Formula	System	Method	Remark	Result
O interstitial in 3:1:1 (In:Ga:Zn) amorphous In-Ga-Zn oxide	at a site where it rests at charge 0 as a peroxide ion, with O bonded to In at 2.16 Å, In at 2.19 Å, and O bonded to In at 2.16 Å, In at 2.19 Å, Zn at 2.48 Å	HSE06	a learned potential made the glass; not checked against measurements, and a related check on crystals missed; a single hole may be bound too weakly; one site in one model	effective correlation energy U_eff -0.17 eV
Ge dangling bond with mixed back-bonding (two O, one Ge) near GeO₂-covered Ge(001), model 2	1.2 angstroms inside the GeO₂ (amorphous) from interface 1	TASK	one site in one model; the same calculation in HSE06 missed its lab check	effective U for charge state 0 0.07 eV
nitrogen incorporated in place of oxygen in an amorphous In-Ga-O network (In-to-Ga ratio of 1 to 5)	at an O site with original Ga–O bond lengths of 1.84, 1.84 and 1.92 Å	HISS	a learned potential made the glass; not checked against measurements, and a related check on crystals missed; a single hole may be bound too weakly; one site in one model; includes a lasting rearrangement of the glass	effective correlation energy U_eff -0.04 eV
near-interface O vacancy in interface model 2 of SiO₂ on Si(001)	0.2 Å from interface 1 in a-SiO₂, coordinated by 2 Si	HSE06	one site in one model; not converged with the cell's size; this method missed its lab check	effective U for charge state +1 -1.79 eV
N vacancy near the SiO₂/Si₃N₄ interface	3.1 Å from interface 1 in a-Si₃N₄, coordinated by 3 Si	HISS	one site in one model; a nearby site is lower; a lower state of another sort isn't counted; not converged with the cell's size; the same calculation in HSE06 missed its lab check	effective U for charge state -2 -1.17 eV; effective U for charge state -3 1.29 eV
H interstitial near the amorphous HfO₂/amorphous SiO₂ interface	amorphous SiO₂ layer, 0.5 Å away from interface 2, bonded to 1 oxygen when the charge is +1 and to 1 silicon when it is -1	HISS	one site in one model; the H stays a proton, with its electrons on the stack's own atoms; the same calculation in HSE06 missed its lab check	effective U for charge state 0 -3.15 eV
a regular C-C bond near the interface of SiO2 on the polar faces of 4H-SiC (model 4)	1.1 Å into the 4H-SiC from interface 1, the Si face, (0001), of 4H-SiC against SiO2, at a site bonded to 1 C + 3 Si	HISS	one site in one model; the same calculation in HSE06 missed its lab check	effective U for charge state -1 -0.48 eV
vacant O site near the boundary between HfO₂/SiO₂ and a Si₀.₇₅Ge₀.₂₅(001) layer constrained to the in-plane Si lattice constant	2.2 Å into the amorphous SiO2 from interface 1, the upper (001) face of Si0.75Ge0.25 against SiO2, at a site bonded to 2 Si	HSE06	one site in one model; not converged with the cell's size; this method missed its lab check	effective U for charge state +1 0.07 eV
O₂ as a molecular interstitial in an amorphous oxide with cation composition In:Ga = 1:1	site bordering a void, geometry at charge 0: spin-triplet O₂, both O atoms without metal bonds	HSE06 (relaxed in HSE06)	a learned potential made the glass; not checked against measurements, and a related check on crystals missed; one site in one model	effective correlation energy U_eff 0.59 eV
nitrogen-on-oxygen substitutional defect in amorphous indium-gallium-zinc oxide (In:Ga:Zn molar ratio of 10:1:1)	fourfold O site in the pristine host, with Zn at 1.97 Å, In at 2.13 and 2.21 Å, and Ga at 2.15 Å	HSE06 (relaxed in HSE06)	a learned potential made the glass; not checked against measurements, and a related check on crystals missed; one site in one model	effective correlation energy U_eff 0.27 eV
Hf-site Ga near the a-HfO₂/a-InGaZn₄O₇ interface	6.1 Å from interface 1 in a-HfO₂, coordinated by 7 O	HISS	one site in one model; includes a wider rearrangement of the stack; the same calculation in HSE06 missed its lab check	effective U for charge state 0 -0.81 eV
interstitial O₂ in a-InGaZnO with In:Ga:Zn = 2:3:1	void-edge site that at charge 0 holds triplet O₂ bound end-on to In, O–In = 2.53 Å, distal O not bonded to a metal	HSE06	a learned potential made the glass; not checked against measurements, and a related check on crystals missed; one site in one model	effective correlation energy U_eff 0.31 eV
interstitial O₂ in a-InGaZnO with In:Ga:Zn = 5:1:6	site: beside a void, form at q = 0: triplet O₂, metal bonds: none on the first O, In at 2.60 Å on the second O	HISS	a learned potential made the glass; not checked against measurements, and a related check on crystals missed; one site in one model	effective correlation energy U_eff 0.66 eV
interstitial O in amorphous InGaZnO₄ (cooling rate of 3 × 10¹² K/s)	at a site where it rests at charge 0 as a peroxide ion, with O bonded to Zn at 1.97 Å, Ga at 2.11 Å, In at 2.29 Å, and O bonded to Zn at 2.08 Å, Zn at 2.14 Å	r²SCAN	a learned potential made the glass; not checked against measurements, and a related check on crystals missed; a single hole may be bound too weakly; one site in one model; includes a lasting rearrangement of the glass	effective correlation energy U_eff 0.00 eV
O interstitial in 1:3:6 (In:Ga:Zn) amorphous In-Ga-Zn oxide	at a site where it rests at charge 0 as a peroxide ion, with O bonded to Ga at 1.93 Å, Ga at 1.95 Å, and O bonded to Zn at 1.97 Å, Zn at 2.05 Å	HISS	a learned potential made the glass; not checked against measurements, and a related check on crystals missed; a single hole may be bound too weakly; one site in one model; includes a lasting rearrangement of the glass	effective correlation energy U_eff -0.03 eV
self-trapped hole center in the peroxide configuration (q = +2) in amorphous In-Ga-Zn oxide (2:1:2 cation ratio)	on atoms within a few Å of an O site at the top of the valence band, originally bonded to In at 2.06 Å, In at 2.08 Å, Zn at 2.09 Å, Zn at 2.20 Å	r²SCAN	a learned potential made the glass; not checked against measurements, and a related check on crystals missed; a single hole may be bound too weakly; one site in one model; a lower form of another sort isn't counted; the holes would rather be in the valence band	effective correlation energy U_eff 0.19 eV